Computed values

monoclinic hafnium oxide, nearest-neighbor Ta_Hf–Ca_Hf pair, charge 0, spin 1/2, about C1 symmetry, nucleus: O with 1 O at 2.12 Å and 4 Hf at 2.21 to 2.36 Å, 2.12 Å from the atom with the most spin by r²SCAN on HSE06 geometries (remark: this charge is never the stable one; in a test radical the isotropic part was over 25% off the all-electron value) -> isotropic ¹⁷O hyperfine coupling a -85.9 MHz, axial ¹⁷O hyperfine coupling b (A∥ = a + 2b) -59.7 MHz
alpha-alumina (R-3c), nearest-neighbor Ge_Al–F_O pair, charge -1, spin 1/2, about C1 symmetry, nucleus: O with 4 Al at 1.87 to 1.98 Å, 2.89 Å from the atom with the most spin by PBEsol on HSE06 geometries (remark: this charge is never the stable one) -> isotropic ¹⁷O hyperfine coupling a -76.7 MHz, axial ¹⁷O hyperfine coupling b (A∥ = a + 2b) -5.53 MHz, quadrupole coupling eQVzz/h of ¹⁷O 2.33 MHz, net spin on the atom (in its Voronoi cell) 0.060 electrons
monoclinic zirconia (P2₁/c), nearest-neighbor Vac_O–La_Zr pair, charge 0, spin 1/2, on the O site with 3 Zr at a mean 2.09 Å, about C1 symmetry, nucleus: O with 4 Zr at 2.09 to 2.28 Å, 2.09 Å from the atom with the most spin by HSE06 hybrid DFT -> isotropic ¹⁷O hyperfine coupling a -6.64 MHz, axial ¹⁷O hyperfine coupling b (A∥ = a + 2b) -1.48 MHz, quadrupole coupling eQVzz/h of ¹⁷O -0.78 MHz, field-gradient asymmetry η 0.80, net spin on the atom (in its Voronoi cell) 0.010 electrons, net s spin on the atom (in its PAW sphere) 0.001 electrons